Compound, Space group, Functional, Formation energy from the elements [eV per atom]
orthorhombic LaN2OTa, "Pmc21, orthorhombic", r2SCAN, -2.2